Calculated properties

When the gas-phase ligand exchange Pt(CH$_3$)$_2$(1,5-cyclooctadiene) + SiH(CH$_3$)$_3$ → PtH(CH$_3$)(1,5-cyclooctadiene) + Si(CH$_3$)$_4$ (cod: 1,5-cyclooctadiene) is calculated with transition-state theory with Eckart tunneling on ωB97M-V//ωB97X-D3(BJ) (remark: not checked against measurements; part of the path wasn't followed, so the barrier may be higher), the log10 of the reaction probability per collision (100 °C, high-pressure limit) is -17.5, the log10 of the reaction probability per collision (200 °C, high-pressure limit) is -15.2, the log10 of the reaction probability per collision (300 °C, high-pressure limit) is -13.8 and the log10 of the reaction probability per collision (400 °C, high-pressure limit) is -12.7.